Simulation summary

We ran HSE06 hybrid DFT on MgZr2Au3 [P4/mmm] and found that its volume per atom is 18.9 Å^3/atom.